Computed values

CaZr4(PO4)6 (R-3, rhombohedral) by r2SCAN shifted to the HSE06 gap -> direct optical absorption onset E_onset at 1 μm⁻¹ 6.31 eV, calculated absorption onset relative to the band gap 0.11 eV, direct optical absorption onset E_onset at 10 μm⁻¹ 6.64 eV, α at 589 nm (direct transitions only) 0.00 per μm, photovoltaic efficiency limit of a 0.5 μm film from direct optical transitions 0.0 %
Ca7NbSi2N9 (P21/m, monoclinic) by r2SCAN shifted to the HSE06 gap -> direct optical absorption onset E_onset at 1 μm⁻¹ 3.18 eV, calculated absorption onset relative to the band gap 0.01 eV, direct optical absorption onset E_onset at 10 μm⁻¹ 3.92 eV, α at 589 nm (direct transitions only) 0.00 per μm, photovoltaic efficiency limit of a 0.5 μm film from direct optical transitions 2.9 %
NaUBr6 (C2/c, monoclinic) by r2SCAN+rVV10 shifted to the HSE06 gap -> direct optical absorption onset E_onset at 1 μm⁻¹ 3.48 eV, calculated absorption onset relative to the band gap 0.50 eV, direct optical absorption onset E_onset at 10 μm⁻¹ 3.55 eV, α at 589 nm (direct transitions only) 0.00 per μm, photovoltaic efficiency limit of a 0.5 μm film from direct optical transitions 1.5 %
AuPO4 (C2/c) by r2SCAN shifted to the HSE06 gap -> direct optical absorption onset E_onset at 1 μm⁻¹ 3.78 eV, calculated absorption onset relative to the band gap 0.22 eV, direct optical absorption onset E_onset at 10 μm⁻¹ 4.19 eV, α at 589 nm (direct transitions only) 0.00 per μm, photovoltaic efficiency limit of a 0.5 μm film from direct optical transitions 0.5 %